Simulation summary

r2SCAN run on orthorhombic CuIrB (Fdd2) finished: mean Bader charge (Ir) = -0.54 e, mean Bader charge (Cu) = 0.35 e, mean Bader charge (B) = 0.19 e
r2SCAN run on orthorhombic Y5Ca (Amm2) finished: mean Bader charge (Ca) = 1.06 e, mean Bader charge (Y) = -0.20 e